First-principles data

formula; symmetry; system; theory; remark; result
monoclinic HfO2; P21/c; Ti on Hf's site next to a vacancy of O, on the O site with 3 Hf neighbours at a mean 2.08 Å, net spin 0 μB at charge +2 and 1 μB at charge +1; HSE06; -; "configuration coordinate displacement ΔQ for the +2/+1 transition 1.75 amu^½ Å; largest single-atom relaxation between charge states +2 and +1 0.12 Å"
4H-carborundum; P63mc; titanium–oxygen complex (Ti_Si–O_C), 4H polytype, charge -1, spin 1/2, on the hexagonal site of C and the quasi-cubic site of Si, about Cs symmetry, nucleus: C with 3 Si at 1.84 to 1.85 Å and 1 Ti at 2.07 Å, 2.07 Å from the atom with the most spin, mean of 2 alike; DD-PBE0 on HSE06 geometries; -; "isotropic HFCC for ¹³C -9.38 MHz; dipolar part of the ¹³C hyperfine interaction, (A∥ − A_iso)/2 -1.15 MHz; atomic spin population (Voronoi partitioning) 0.015 electrons"
AlSb (aluminium antimonide); F-43m; S_Sb at the Al core of the 30° Shockley partial dislocation, Burgers vector 1/6⟨112⟩, line along ⟨110⟩, glide plane (111), core structure: glide set, with its core atoms paired along the line, one defect per 17.5 Å of line; r2SCAN; -; "shortest bond length of S at the dislocation core in the +1 charge state 2.47 Å; Löwdin charge on S at the dislocation core in charge state +1 -0.24 e; distance of the lowest-energy site from the dislocation core centre, charge state +1 3.1 Å; excess Voronoi volume, in the undecorated dislocation core, of the lowest-energy site for defect charge +1 -0.2 %"
grain boundary diffusion of Si along the Σ5 (210)[001] symmetric tilt grain boundary in fcc Ir; -; -; RPBE; the same calculation in r2SCAN missed its lab check; "migration energy of the substitutional silicon–iridium vacancy complex along [001] 1.26 eV; migration energy of the substitutional silicon–iridium vacancy complex along [1-20] 1.89 eV; barrier to silicon migration by an interstitial or interstitialcy mechanism along [001] 1.66 eV; barrier to silicon migration by an interstitial or interstitialcy mechanism along [1-20] 2.01 eV"
a-InGaO (In:Ga = 2:1); -; In atom (bonded to 6 O at 2.09 to 2.40 Å), quenched structure 3, no defects; r2SCAN with semicore states; "such values missed their lab check, which had only other elements; a learned potential made the glass"; ¹¹⁵In C_Q -200 MHz
Ga vacancy with added 2 H near the interface of Si3N4 on the polar faces of Al0.25Ga0.75N; -; within Al0.25Ga0.75N at 3.2 Å from interface 1, formed by Si3N4 and the metal-polar (0001) surface of Al0.25Ga0.75N; HSE06; one site in one model; net spin moment of the cell at charge +1 0.00 μB
zinc-blende InP; F-43m; Be on In's site next to Si on In's site, charge 0, Cs symmetry, local vibrational mode: the 2nd highest of 12 found about its light atoms; PBEsol at r2SCAN's lattice; "further local modes may be missing; the cell may be too small"; harmonic vibrational frequency (64-site supercell, single k-point) 452 cm⁻¹
c-elemental silicon; -; nickel–tin complex (Ni_i–Sn_Si), charge +1, spin 1/2, about Cs symmetry, nucleus: Si with 4 Si at 2.34 to 2.36 Å, 4.57 Å from the atom with the most spin, mean of 2 alike; DD-PBE0 on HSE06 geometries; sensitive to the k-mesh; atomic spin population (Voronoi partitioning) 0.020 electrons
an N vacancy with added H near the interface of SiO2 on the polar faces of GaN; -; 1.3 Å into the GaN from interface 1, the Ga face, (0001), of GaN against SiO2; HSE06; "one site in one model; a metastable level; includes a wider rearrangement of the stack; its depth differs with its charge; this method missed its lab check"; "(+2/+1) charge transition level above the VBM of GaN 2.70 eV; (+1/0) charge transition level above the VBM of GaN 1.34 eV"
phosphosilicate glass (P/Si molar ratio 0.125, simulated as Si32P4O74); -; reaction Si-O + CH3OH → Si-OCH3 + H-O of one molecule with one Si-O bond, at one 1.63 Å bond picked for a low transition state and for a low product, with the attacked Si bonded to 4 O, and the leaving O to 2 Si at an angle of 126° to the bond, before the molecule comes; r2SCAN+rVV10; the glass is a bond-switching model; "partial charge of the attacked silicon from Bader analysis 3.26 e; QTAIM charge of the leaving O atom -1.63 e"
reaction Sc(Me-amd)Cp2* → ScCp2* + Me-amd* on Al/Sc-terminated Al3Sc(111) precovered with 6.9 H per nm²; -; 2.03 nm² cell, Me-amd: N,N'-dimethylacetamidinate; optB88-vdW//rev-vdW-DF2; "the same calculation in rev-vdW-DF2 missed its lab check on clean surfaces' barriers; the search may have missed a lower arrangement of the layer; only an estimate, as no saddle converged; further bonds break past the saddle"; ETS − EIS, with the adsorbed reactant as initial state 1.10 eV
the reaction iPr-amd* → CH3CH(CH3)NC(CH3)NC(CH3)CH3* + H* on Al/Cu-terminated θ-CuAl2(101); -; iPr-amd: N,N'-diisopropylacetamidinate; harmonic transition-state theory on r2SCAN+rVV10//rev-vdW-DF2; "the same calculation in rev-vdW-DF2 missed its lab check on barriers; the barrier may be too low, as DFT didn't follow the whole path"; "log10 of the forward rate constant in s⁻¹ at 200 °C 0.7; log10 of the forward rate constant in s⁻¹ at 300 °C 2.8; log10 of the forward rate constant in s⁻¹ at 400 °C 4.3; log10 of the reverse rate constant in s⁻¹ at 300 °C, per site at unit coverages 3.4"